Simulation summary

LDA run on Nb6NiAu (Pm-3) finished: DOS near E_F (about ±0.4 eV) = 1.180 states/eV per atom
HSEsol+SOC run on Ca2AgTeO6 (P1) finished: DOS near E_F (about ±0.4 eV) = 0.228 states/eV per atom
PBEsol run on (110)-oriented Rh5CoAl4 surface (P4/mmm), 8.3 Å thin film finished: E_vac − E_F = 4.85 eV
r2SCAN run on GaAlAs2 (Pm), neutral gallium vacancy (V(Ga)) (site 3 of 3), 48 atoms/cell finished: mean outward relaxation of the nearest neighbours around the defect = -0.133 Å, maximum displacement of a host atom from its unrelaxed position = 0.164 Å
LDA (VWN) run on BaMg, (101) slab, approximately 12 Å thick, with La on the outermost Ba sites finished: DOS near E_F (about ±0.2 eV) = 1.237 states/eV per atom
PBEsol run on (101)-oriented InTe surface (I4/mcm), 5.4 Å thin film finished: ionisation energy = 4.68 eV
PBEsol run on PuSb (Fm-3m), W substituting for Pu, 25% W finished: DOS near E_F (about ±0.4 eV) = 2.748 states/eV per atom, spin polarization ratio near the Fermi energy = 82.33 %, net spin magnetic moment per cell = 16.95 Bohr magnetons, highest spin moment of any atom = 4.858 Bohr magnetons
HSE06 run on TaAs (I4_1md), bismuth substituting for arsenic (Bi(As)), 1/18 substitution finished: calculated energy separation between the highest filled and lowest empty states = 0.000 eV
r2SCAN run on (100)-oriented La4Sn2O surface (I4/mmm), 7.2 Å thin film finished: E_vac − E_F = 2.91 eV
r2SCAN run on Ti2Co5Ag3 (P3m1), Cd substituting for Ag (site 1 of 3), 16.7% Cd finished: DOS near E_F (about ±0.4 eV) = 0.859 states/eV per atom, spin polarization ratio near the Fermi energy = -42.12 %, net spin magnetic moment per cell = 18.02 Bohr magnetons, highest spin moment of any atom = 1.964 Bohr magnetons
r²SCAN+D3(BJ) run on NbW3Se8 (Pmm2) finished: DOS near E_F (about ±0.4 eV) = 0.261 states/eV per atom
DD-RSH-CAM run on NaBaAgSnS4 (I-4) finished: calculated largest energy gap near the Fermi level = 2.933 eV, calculated energy separation between the highest filled and lowest empty states = 2.933 eV
TM run on SrAl4O7 (C2/c), silver substituting for strontium (Ag(Sr)), 1/4 substitution (remark: doubtful: it includes the strain energy of another functional's geometry) finished: energy of substitution = 7.77 eV
PBEsol run on CrPt5P (P4/mmm), neutral platinum vacancy (V(Pt)) (11-fold site), 28-atom cell, μ_i = μ_i(pure element) finished: formation energy E_f = 1.30 eV
r2SCAN run on Ba6Ga5N (R-3c), tin substituting for gallium (Sn(Ga)) (4-fold site), 1/10 substitution finished: energy of substitution = -0.32 eV
rVV10 run on stibioclaudetite (SbAsO3) (P21/c), Zn substituting for Sb, 1 in 8 finished: net spin magnetic moment per cell = 1 Bohr magnetons, highest spin moment of any atom = 0.136 Bohr magnetons
HSE06 run on (100)-oriented V5Cr surface (Cmmm), 6.2 Å thin film finished: DOS near E_F (about ±0.2 eV) = 1.183 states/eV per atom
optB88-vdW run on TiTaCo3Cu (R3m), neutral titanium antisite on the tantalum site (Ti(Ta)), 24 atoms/cell finished: DOS near E_F (about ±0.4 eV) = 1.380 states/eV per atom
PBEsol run on (100)-oriented TiV2N surface (P4/nmm), 4.5 Å thin film finished: E_vac − E_F = 3.63 eV
HSE06 run on (100)-oriented VRh2Pt surface (Ama2), 6.5 Å thin film finished: calculated band gap = 0.00 eV
PET-MAD-S 1.6 (machine-learned potential) run on CaRh2Al2 (P4/mbm) (remark: without LO-TO splitting) finished: highest phonon wavenumber at q = 0 (without LO–TO splitting) = 359 cm^-1
PBEsol run on Ba6CaMg (I4/mmm) (remark: without LO-TO splitting) finished: highest phonon wavenumber at q = 0 (without LO–TO splitting) = 141 cm^-1
LDA run on WMo3N2 (P-4m2), neutral nitrogen interstitial (N(i)), 24 atoms/cell finished: DOS near E_F (about ±0.4 eV) = 0.558 states/eV per atom
r2SCAN run on In2Ga5Sb7 (R3m), neutral gallium vacancy (V(Ga)) (site 4 of 5), 42 atoms/cell (remark: doubtful: the moment doesn't fit the electron count, so bands are partly filled on this k-mesh) finished: net spin magnetic moment per cell = 0.685 Bohr magnetons, highest spin moment of any atom = 0.112 Bohr magnetons